DFT results

| Compound | Space group | Functional | Energy separation between the two highest valence bands [eV] |
|---|---|---|---|
| LiInTeSe | I212121 | r2SCAN+rVV10 | 0.00 |
| Y2S3 | C2/m | r2SCAN+rVV10 | 0.03 |
| C26H16F8P2 | P-1 | r2SCAN+rVV10 | 0.47 |
| InSbCl6 | P3 | r2SCAN+rVV10 | 1.25 |